Calculated properties

Ta₂Nb₂C₅ (Cm, monoclinic) by LAK (remark: doubtful: it includes the strain energy of another functional's geometry) => formation energy referenced to the I4/m phases of Ta₄C₅ and Nb₄C₅ 0.915 meV/atom